Ti<sub>4</sub>GaC<sub>2</sub>Se (P-6m2, #187), vanadium substitutional on Ti (site 2 of 2), 1-in-16 replacement by PBEsol -> mean density of states in a window of roughly ±0.4 eV centred on E<sub>F</sub> 0.340 states/eV per atom
AlTaC<sub>2</sub> (P3m1, #156) by OFR2 -> mean density of states in a window of roughly ±0.4 eV centred on E<sub>F</sub> 0.147 states/eV per atom